1. amorphous SiO2 with 4.1 OH per nm², bis(ethylcyclopentadienyl)ruthenium adsorbed on a full inhibitor layer of (diethylamino)trimethylsilane (bound by SiMe3(NEt2) + H* → SiC3H9* + C4H11N; 2.8 per nm²), less one molecule per cell,, 1.45 nm² cell: ωB97M-V//r²SCAN+rVV10 (remark: not checked against measurements; one patch of a glass that a learned potential made; the slab has a lower form) molecular adsorption energy (negative if bound) -0.94 eV
2. bare Ru(0001), H2O adsorbed on a full inhibitor layer of ethanol (bound by EtOH → C2H5O* + ½ H2; 5.7 per nm²), 1.57 nm² cell: r²SCAN+rVV10 (remark: this method missed its lab check on layers' densities and losses; includes a rearrangement of the surface) molecular adsorption energy (negative if bound) -0.56 eV